crystal & system & theory & remark & internuclear distance r between the attacked hafnium and the leaving oxygen [Å] & separation between the Hf under attack and the incoming molecule's N [Å] & N(molecule)–H(transferred) distance [Å] & separation between the departing oxygen and the hydrogen being transferred [Å] \\
\hline
amorphous HfAl2O5 & reaction Hf-O + NH3 → Hf-NH2 + H-O of one molecule with one Hf-O bond, at one 1.96 Å bond picked for a low product, with the attacked Hf bonded to 6 O, and the leaving O to 2 Hf at an angle of 139° to the bond, with the molecule beside it, before it reacts & r²SCAN+rVV10 & a learned potential made the glass; other bonds change too & 1.96 & 3.50 & 1.02 & 1.84 \\